DFT results

a-Zn–Ge–W–Hf–O (18.8 at.% Zn, 10.9 at.% Ge, 6 at.% W, 1.9 at.% Hf and 62.4 at.% O) was studied in r²SCAN (remark: a learned potential made the glass), where its dielectric constant κ (static) equals 12.2.
Within r²SCAN+rVV10, a-Si–Al–O–N (33.1 at.% Si, 9.3 at.% Al, 12.7 at.% O and 44.9 at.% N) (remark: a learned potential made the glass) is found to have a mass per unit volume of 2.983 g/cc, a Young's modulus of 219 GPa, a mean cation coordination number of 4.02, an average bond length of 1.752 Å and a per-atom formation energy of -1.51 eV/atom.
a-Al–Hf–O–N (20.8 at.% Al, 20.8 at.% Hf, 29.2 at.% O and 29.2 at.% N) was studied in r²SCAN+rVV10 (remark: a learned potential made the glass), where its mass per unit volume equals 6.932 g/cc, its Young's modulus equals 164 GPa, its mean cation coordination number equals 4.96, its average bond length equals 2.009 Å and its per-atom formation energy equals -2.44 eV/atom.
a-GeAsSe (atomic ratio Ge:As:Se = 17:20:63) was studied in r²SCAN with HSE06's shift (remark: a learned potential made the glass), where its optical constant n at 1550 nm equals 2.621.
a-Si–Al–Y–O (18.2 at.% Si, 14.2 at.% Al, 4 at.% Y and 63.6 at.% O) was studied in r²SCAN (remark: a learned potential made the glass), where its dielectric constant κ (static) equals 6.79.
Within r²SCAN, a-Ta–Ti–Hf–O (12.8 at.% Ta, 10.6 at.% Ti, 7.8 at.% Hf and 68.8 at.% O) (remark: a learned potential made the glass) is found to have a dielectric constant κ (static) of 21.1.
amorphous Si58B30Ba6Ge6 oxide was studied in r²SCAN (remark: a learned potential made the glass), where its dielectric constant κ (static) equals 4.63.
a-Si–Y–O–N (25 at.% Si, 16 at.% Y, 29.5 at.% O and 29.5 at.% N) was studied in r²SCAN+rVV10 (remark: a learned potential made the glass), where its mass per unit volume equals 3.906 g/cc, its Young's modulus equals 135 GPa, its mean cation coordination number equals 4.88, its average bond length equals 2.031 Å and its per-atom formation energy equals -2.34 eV/atom.
Within r²SCAN+D3, a-GeSiSbS (atomic ratio Ge:Si:Sb:S = 32:14:14:40) (remark: a learned potential made the glass) is found to have a ΔE_form of -0.196 eV/atom.
amorphous Ge23Sb21Se56 was studied in r²SCAN (remark: a learned potential made the glass), where its dielectric constant κ (static) equals 23.8.
Within r²SCAN+rVV10, a-AsTeSe (atomic ratio As:Te:Se = 5:20:75) (remark: a learned potential made the glass) is found to have a mass per unit volume of 4.605 g/cc, a Young's modulus of 13.4 GPa, an average number of nearest neighbors per atom of 2.12, an average bond length of 2.471 Å and a per-atom formation energy of 0.0878 eV/atom.
a-Ti–Bi–W–O (28.3 at.% Ti, 3.3 at.% Bi, 1.7 at.% W and 66.7 at.% O) was studied in r²SCAN+rVV10 (remark: a learned potential made the glass), where its mass per unit volume equals 4.826 g/cc, its Young's modulus equals 114 GPa, its mean cation coordination number equals 5.80, its average bond length equals 1.987 Å and its per-atom formation energy equals -3.07 eV/atom.
amorphous Sb38Ga9Te53 was studied in r²SCAN with HSE06's shift (remark: a learned potential made the glass), where its optical constant n at 1550 nm equals 4.848.
a-Zn–Ge–Sn–O (21.5 at.% Zn, 12.1 at.% Ge, 6.9 at.% Sn and 59.5 at.% O) was studied in r²SCAN+rVV10 (remark: a learned potential made the glass), where its mass per unit volume equals 5.369 g/cc, its Young's modulus equals 90.4 GPa, its mean cation coordination number equals 4.65, its average bond length equals 1.945 Å and its per-atom formation energy equals -1.68 eV/atom.
a-SbSe (atomic ratio Sb:Se = 46:54) was studied in r²SCAN+rVV10 (remark: a learned potential made the glass), where its mass per unit volume equals 5.335 g/cc, its Young's modulus equals 19.2 GPa, its average number of nearest neighbors per atom equals 2.58 and its per-atom formation energy equals -0.153 eV/atom.
Within r²SCAN with HSE06's shift, a-GeSbTeS (atomic ratio Ge:Sb:Te:S = 20:7:23:50) (remark: a learned potential made the glass; this method failed a lab check: Tauc gap, between like materials) is found to have a theoretical Tauc gap energy E_T of 1.36 eV.
a-Zn–W–In–O (30.5 at.% Zn, 8.2 at.% W, 2.5 at.% In and 58.8 at.% O) was studied in r²SCAN+rVV10 (remark: a learned potential made the glass), where its mass per unit volume equals 5.930 g/cc, its Young's modulus equals 65.1 GPa, its mean cation coordination number equals 4.47, its average bond length equals 1.954 Å and its per-atom formation energy equals -1.79 eV/atom.
amorphous Ge18Te82 was studied in r²SCAN with HSE06's shift (remark: a learned potential made the glass), where its optical constant n at 1550 nm equals 4.425.
Within r²SCAN, a-GeSbSe (atomic ratio Ge:Sb:Se = 12:28:60) (remark: a learned potential made the glass) is found to have a dielectric constant κ (static) of 20.0.
a-Zr–Bi–Ti–O (17.8 at.% Zr, 13.9 at.% Bi, 3.9 at.% Ti and 64.3 at.% O) was studied in r²SCAN with HSE06's shift (remark: a learned potential made the glass), where its theoretical Tauc gap energy E_T equals 3.72 eV and its optical constant n at 633 nm equals 2.308.
Within r²SCAN+D3, a-GeAsS (atomic ratio Ge:As:S = 13:24:63) (remark: a learned potential made the glass) is found to have a ΔE_form of -0.153 eV/atom.
Within r²SCAN+rVV10, a-Mg–Si–O–N (20.9 at.% Mg, 20.9 at.% Si, 49.5 at.% O and 8.7 at.% N) (remark: a learned potential made the glass) is found to have a mass per unit volume of 2.847 g/cc, a Young's modulus of 115 GPa, a mean cation coordination number of 4.41, an average bond length of 1.869 Å and a per-atom formation energy of -2.70 eV/atom.
Within r²SCAN with HSE06's shift, a-SbPTeS (atomic ratio Sb:P:Te:S = 60:10:9:21) (remark: a learned potential made the glass) is found to have an optical constant n at 1550 nm of 5.149.
a-Si–K–P–B–O (20.3 at.% Si, 11.7 at.% K, 3.9 at.% P, 3.1 at.% B and 60.9 at.% O) was studied in r²SCAN with HSE06's shift (remark: a learned potential made the glass), where its theoretical Tauc gap energy E_T equals 6.55 eV and its optical constant n at 633 nm equals 1.483.
a-GeSbSe (atomic ratio Ge:Sb:Se = 24:20:56) was studied in r²SCAN (remark: a learned potential made the glass), where its dielectric constant κ (static) equals 19.3.
Within r²SCAN, a-Si–O–N (38.8 at.% Si, 28.1 at.% O and 33 at.% N) (remark: a learned potential made the glass) is found to have a dielectric constant κ (static) of 6.76.
Within r²SCAN, amorphous As20Sb20Se60 (remark: a learned potential made the glass) is found to have a dielectric constant κ (static) of 17.1.
Within r²SCAN+rVV10, a-AsSbTe (atomic ratio As:Sb:Te = 50:12:38) (remark: a learned potential made the glass) is found to have a mass per unit volume of 5.405 g/cc, a Young's modulus of 22.2 GPa, an average number of nearest neighbors per atom of 2.70, an average bond length of 2.653 Å and a per-atom formation energy of 0.0961 eV/atom.
Within r²SCAN+rVV10, a-Nb–Zr–O (24.3 at.% Nb, 5 at.% Zr and 70.7 at.% O) (remark: a learned potential made the glass) is found to have a mean cation coordination number of 5.68, an average bond length of 1.992 Å and a per-atom formation energy of -2.96 eV/atom.
a-GeSbSeS (atomic ratio Ge:Sb:Se:S = 7:33:10:50) was studied in r²SCAN with HSE06's shift (remark: a learned potential made the glass; this method failed a lab check: Tauc gap, between like materials), where its theoretical Tauc gap energy E_T equals 1.78 eV.
Within r²SCAN+D3, amorphous As24Si11.5Se36.8Te27.7 (remark: a learned potential made the glass) is found to have a ΔE_form of -0.0749 eV/atom.
Within r²SCAN+rVV10, amorphous Bi50Zr50 oxide (remark: a learned potential made the glass) is found to have a mass per unit volume of 7.078 g/cc, a Young's modulus of 79.4 GPa, a mean cation coordination number of 5.80, an average bond length of 2.197 Å and a per-atom formation energy of -2.57 eV/atom.